{"formula": "near-interface C dangling bond (3 × Si back bonds) with SH added, SiO2 on polar 4H-SiC faces", "case": "interface 2 (SiO2 on the carbon face, (000-1), of 4H-SiC), 1.0 Å into the 4H-SiC", "xc": "HSE06", "remark": "one site in one model; its depth differs with its charge; this method missed its lab check", "isotropic S-33 hyperfine coupling of the atom with the most spin (charge state +1) [MHz]": 24.9}